Simulation summary

diamond cubic Si (Fd-3m, no. 227), selenium-vacancy complex, net spin 1 μB at charge +1 and 2 μB at charge 0; HISS (remark: the spin is unsure; the carrier changes its orbital on the way; such barriers missed their lab check, and real ones can be far lower); Marcus-theory energy barrier to electron capture, initial charge +1: 0.21 eV; Marcus barrier for hole capture in charge state 0: 0.25 eV
monoclinic HfO$_2$ (P2$_1$/c, no. 14), substitutional phosphorus impurity at the hafnium site, net spin 0 μB at charge +1 and 1 μB at charge 0, in a metastable form at charge +1; DFT-r2SCAN (remark: one charge is never the lowest (negative U); the carrier changes its orbital on the way; one vibration describes it poorly; the host also self-traps holes; from an extrapolated curve; such barriers missed their lab check, and real ones can be far lower); Marcus barrier for hole capture in charge state 0: 0.02 eV